Simulation summary

AgCu2Sb [P3m1] (+1.5% uniaxial strain along [11-20]) was studied in GGA-PBE, where its average DOS within approximately ±0.4 eV of the Fermi level equals 0.365 states/eV per atom, its strain energy equals 0.397 meV/atom and its σ (uniaxial, tension positive) equals 0.395 GPa.